First-principles data

Si (Fd-3m), Co on Si's site at the perfect 60° dislocation, Burgers vector 1/2⟨110⟩, line along ⟨110⟩, glide plane (111), core structure: glide set, with a 5/7 ring and its core atoms paired along the line, one defect per 15.4 Å of line | DFT-r2SCAN (remark: not checked against measurements) | ε(+1/0) − E_VBM in the bulk: 0.19 eV | ε(0/-1) − E_VBM in the bulk: 0.49 eV
GaAs (F-43m), Au on Ga's site at the Ga core of the perfect 60° dislocation, Burgers vector 1/2⟨110⟩, line along ⟨110⟩, glide plane (111), core structure: glide set, with a 5/7 ring and a single period, one defect per 16.0 Å of line | DFT-r2SCAN (remark: not checked against measurements) | ε(+1/0) − E_VBM in the bulk: 0.02 eV | ε(0/-1) − E_VBM in the bulk: 0.27 eV | ε(-1/-2) − E_VBM in the bulk: 0.57 eV